GeSiN2O (space group Cc), (010) surface, 11.2 Å film by DFT-LDA → EA 4.43 eV